Calculated properties

- Ba₃SrO₄ [Cmmm]: DFT-PBEsol mean atomic volume 20 Å3/atom
- HfZr₂Ni₃ [P4/mmm]: DFT (LDA) density of states within about 0.4 eV of the Fermi energy 1.089 states/eV per atom